First-principles data

K$_{2}$B$_{2}$Se$_{7}$ in P$\bar{1}$, neutral K monovacancy, calculated in a cell of 44 atoms
functional: r2SCAN meta-GGA
mean outward shift of the defect site's first shell of neighbours: -0.020 Å
largest shift of a host atom: 0.227 Å